First-principles data

Crystal & Space group & Functional & E_f [eV/atom] \\
\hline
Mn3VTa2 & P63/mmc, No. 194 & DFT (r2SCAN) & -0.14 \\
La4GeBiS2 & P2/m, No. 10 & r2SCAN+rVV10 & -1.77 \\